Calculated properties

Q: What does r²SCAN give for NaAlGe (P4/nmm)?
A: The mean phonon frequency is 180 cm-1, the Debye temperature of the mean phonon frequency is 345 K, the widest phonon gap is 16 cm-1, the zero point energy is 33.4 meV/atom and the isochoric specific heat at 298 K is 0.568 J/(g K).

Task: estimate the r²SCAN+U result for SnNbMoO6 (P42nm, tetragonal).
Answer: mean phonon frequency (Sn) 207 cm-1, mean phonon frequency (Nb) 237 cm-1, mean phonon frequency (Mo) 227 cm-1 and mean phonon frequency (O) 449 cm-1

Q: What does r²SCAN give for AgRuTeO6 (P-31c, trigonal)?
A: The mean phonon frequency (Ag) is 90 cm-1, the mean phonon frequency (Ru) is 256 cm-1, the mean phonon frequency (Te) is 227 cm-1 and the mean phonon frequency (O) is 444 cm-1.

Q: What does r²SCAN+U give for MgFe(CO3)2 (P-1, triclinic)?
A: The mean phonon frequency (Mg) is 311 cm-1, the mean phonon frequency (Fe) is 197 cm-1, the mean phonon frequency (C) is 1023 cm-1 and the mean phonon frequency (O) is 540 cm-1.